First-principles data

r2SCAN+rVV10 run on wurtzite ZnO doped with Hf (4.17% of cation sites), charge-compensated by cation vacancies (4.17% of cation sites), stress-free, one quasi-random Zn44Hf2O48 cell finished: d_mean(Hf), bond length = 1.973 Å